Simulation summary

Calculations on a two-dimensional structure of rhombohedral PdPtSTe [R3m, rhombohedral] (thickness of 4 layers) with LDA yield a density of electronic states g(E) within roughly 0.2 eV on either side of the Fermi level of 0.554 states/eV per atom.
With RPBE+SOC, we obtain for a sheet of GeSe2 [P-3m1] (4 layers) a density of electronic states g(E) within roughly 0.2 eV on either side of the Fermi level of 0.245 states/eV per atom.
With GGA-PBE, we obtain for a (101)-oriented surface of tetragonal CaCo₂Ge₂ [I4/mmm, tetragonal] (3.7 Å thick film) a density of electronic states g(E) within roughly 0.2 eV on either side of the Fermi level of 1.024 states/eV per atom.
Calculations on orthorhombic TiNiSi₂ [Pmn2₁, orthorhombic] with r²SCAN yield a density of electronic states g(E) within roughly 0.2 eV on either side of the Fermi level of 0.333 states/eV per atom.
With r²SCAN, we obtain for the (111) surface of Au [Fm-3m] (4.7 Å film) (remark: doubtful) a density of electronic states g(E) within roughly 0.2 eV on either side of the Fermi level of 0.280 states/eV per atom.
Calculations on a (112̄0)-oriented surface of rhombohedral NbSiC₂ [R3m, rhombohedral] (9.6 Å thick film) with r²SCAN+rVV10 yield a density of electronic states g(E) within roughly 0.2 eV on either side of the Fermi level of 0.267 states/eV per atom.
Calculations on a (100)-oriented surface of tetragonal TiNbO₄ [I4̄m2, tetragonal] (7.8 Å thick film) with GGA-PBE yield a density of electronic states g(E) within roughly 0.2 eV on either side of the Fermi level of 0.184 states/eV per atom.
With r²SCAN, we obtain for a (110)-oriented surface of tetragonal RuNiAl₂ [P4/mmm, tetragonal] (6.3 Å thick film) a density of electronic states g(E) within roughly 0.2 eV on either side of the Fermi level of 0.426 states/eV per atom.
Calculations on a two-dimensional structure of monoclinic HfZrSe₂Te₂ [P2/m, monoclinic] (1L) with rev-vdW-DF2 (remark: doubtful) yield a density of electronic states g(E) within roughly 0.2 eV on either side of the Fermi level of 0.171 states/eV per atom.
Calculations on the (11-20) surface of MnBi [P63/mmc] (8.4 Å film) with MS2 yield a density of electronic states g(E) within roughly 0.2 eV on either side of the Fermi level of 0.449 states/eV per atom, a spin polarization near EF of -11.70 % and a largest single-site spin moment (m_max) of 3.788 Bohr magnetons.
With GGA-PBEsol, we obtain for a (001)-oriented surface of tetragonal TiAu₄ [I4/m, tetragonal] (4.0 Å thick film) a density of electronic states g(E) within roughly 0.2 eV on either side of the Fermi level of 0.669 states/eV per atom.
With LDA, we obtain for monoclinic Ni₃In₂Bi₂ [C2/m, monoclinic] a density of electronic states g(E) within roughly 0.2 eV on either side of the Fermi level of 0.498 states/eV per atom.
Calculations on a (010)-oriented surface of orthorhombic TaVNbWO₈ [Imm2, orthorhombic] (10.2 Å thick film) with WC yield a density of electronic states g(E) within roughly 0.2 eV on either side of the Fermi level of 0.524 states/eV per atom.
With GGA-PBEsol, we obtain for a (110)-oriented surface of monoclinic WMoN [P2/m, monoclinic] (9.9 Å thick film) a density of electronic states g(E) within roughly 0.2 eV on either side of the Fermi level of 0.597 states/eV per atom.
With GGA-PBE, we obtain for a (110)-oriented surface of cubic BeFeNiSi [F4̄3m, cubic] (9.5 Å thick film) (remark: doubtful) a density of electronic states g(E) within roughly 0.2 eV on either side of the Fermi level of 0.595 states/eV per atom.
With GGA-PBEsol, we obtain for the (110) surface of EuS [Fm-3m] (12.1 Å film) a density of electronic states g(E) within roughly 0.2 eV on either side of the Fermi level of 1.573 states/eV per atom, a spin polarization near EF of 92.44 % and a largest single-site spin moment (m_max) of 6.641 Bohr magnetons.
Calculations on a (0001)-oriented surface of trigonal Pt₂Ga₃ [P3̄m1, trigonal] (21.0 Å thick film) with r²SCAN yield a density of electronic states g(E) within roughly 0.2 eV on either side of the Fermi level of 0.220 states/eV per atom.
With PBE+D3(BJ), we obtain for monoclinic TaNbS₂Se₂ [C2/m, monoclinic] a density of electronic states g(E) within roughly 0.2 eV on either side of the Fermi level of 0.514 states/eV per atom.
With optB86b-vdW, we obtain for a (001)-oriented surface of monoclinic LiAg₂ [P2/m, monoclinic] (6.7 Å thick film) (remark: doubtful) a density of electronic states g(E) within roughly 0.2 eV on either side of the Fermi level of 0.332 states/eV per atom.
Calculations on RuIr [C2/m] with LDA yield a density of electronic states g(E) within roughly 0.2 eV on either side of the Fermi level of 0.898 states/eV per atom and a mean magnitude of the group velocity on the Fermi surface of 6.599 10⁵ m/s.
With GGA-PBE, we obtain for a (110)-oriented surface of cubic Li₂AgAl [F4̄3m, cubic] (8.8 Å thick film) a density of electronic states g(E) within roughly 0.2 eV on either side of the Fermi level of 0.309 states/eV per atom.
With GGA-PBE, we obtain for a (001) film of FeCoNi (about 12 Å thick (on the ordered crystal's own axes)) a density of electronic states g(E) within roughly 0.2 eV on either side of the Fermi level of 0.924 states/eV per atom, a spin polarization near EF of -67.80 % and a largest single-site spin moment (m_max) of 2.884 Bohr magnetons.
With PBE+rVV10L, we obtain for tetragonal SrPd₂As₂ [I4/mmm, tetragonal] a density of electronic states g(E) within roughly 0.2 eV on either side of the Fermi level of 0.406 states/eV per atom.
With GGA-PBEsol, we obtain for hexagonal TaNbN₂ [P6̄m2, hexagonal] a density of electronic states g(E) within roughly 0.2 eV on either side of the Fermi level of 0.189 states/eV per atom, a mean magnitude of the group velocity on the Fermi surface of 4.621 10⁵ m/s, a Hill-averaged shear modulus GH of 221.9 GPa, a polycrystalline Young's modulus (Hill) of 550.8 GPa, a single-crystal elastic constant C11 of 652.7 GPa and a single-crystal elastic constant C12 of 230.1 GPa.